Crystal & Space group & System & Method & Result \\
\hline
Ca$_{2}$Cu$_{2}$PAs (11$\bar{2}$0) & P$\bar{6}$m2, #187 & 4.1 Å thick film & BEEF-vdW & ionisation energy 4.13 eV \\
Sr$_{2}$Ag$_{2}$Ge (100) & C2/c, #15 & 9.8 Å thick film & PET-OMat-S (machine-learned potential) & γ$_{surf}$ 0.53 J/m2 \\